Computed values

| crystal | space group | system | method | surface energy [J/m²] |
|---|---|---|---|---|
| monoclinic AgZnPO4(010) slab | P2_1/c | outermost layer ZnO2, subsurface O | DFT (r2SCAN) | 0.59 |
| tetragonal Pt5InSi(100) slab | P4/mmm | outermost layer half a plane of Pt2In, subsurface Pt3Si | DFT (r2SCAN) | 1.94 |
| cubic Li2Ca(111) slab | Fd-3m | outermost layer half a plane of Li, subsurface Ca | DFT (r2SCAN) | 0.62 |
| triclinic AgB2S4O16(110) slab | P-1 | outermost layer O, subsurface half a plane of O, S (out of SO), O (out of SO), half a plane of O, O, B, S, O and O | DFT (r2SCAN) | 0.29 |
| Cd2TeSe | I-42d | (102) surface, ending in Cd over Cd2Te2Se2 | r²SCAN+rVV10 | 0.41 |
| NbS3-I(10-2) slab | P-1 | outermost layer S, subsurface half a plane of S and S | r²SCAN+rVV10 | 0.40 |
| α-Zr2N2S(10-10) slab | - | outermost layer half a plane of S, subsurface ZrN | DFT (r2SCAN) | 1.50 |
| tetragonal In2IrO6(110) slab | P4_2/mnm | outermost layer O, subsurface 2 O | DFT (r2SCAN) | 0.77 |
| trigonal ordered Ba0.5Ca0.5ZnGe(0001) slab | P-3m1 | outermost layer half a plane of Ba, subsurface Ge | DFT (r2SCAN) | 0.83 |
| orthorhombic Ca4PNSe(110) slab | Cmcm | outermost layer half a plane of Ca, subsurface Ca | DFT (r2SCAN) | 0.92 |
| orthorhombic CuHgSCl(011) slab | Pmma | outermost layer Cl, subsurface HgS2 | r²SCAN+rVV10 | 0.37 |
| monoclinic FeCr2Se4(110) slab | C2/m | outermost layer half a plane of Fe, subsurface Se | DFT (r2SCAN) | 0.77 |